(100) 180° DW in polar Pca21-phase ZrO$_{2}$, tetragonal distortion pattern preserved, polar layers aligned, strain perpendicular to the polar axis of -3% along a and 0% along b | r2SCAN+rVV10 | mean Zr bond length inside a domain: 2.146 Å | mean bond length d$_{av}$ of Zr in the domain-wall layer: 2.144 Å | d$_{mean}$(Zr) at the domain-wall-motion transition state: 2.151 Å
monoclinic P21/c ZrO$_{2}$ co-doped with Ba (6.25%) and Mo (6.25%) on the cation sublattice, fully relaxed Zr$_{28}$Ba$_{2}$Mo$_{2}$O$_{64}$ supercell, one special quasi-random structure | r2SCAN+rVV10 (remark: the monoclinic phase is strongly distorted) | mean bond length of zirconium atoms: 2.130 Å | mean bond length of molybdenum atoms: 1.882 Å